Calculated properties

| formula | symmetry | method | remark | ΔHf [eV/atom] |
|---|---|---|---|---|
| rhombohedral LuGaSe2 (lutetium gallium selenide) | R-3m, #166 | SCAN | doubtful: it includes the strain energy of another functional's geometry | -1.29 |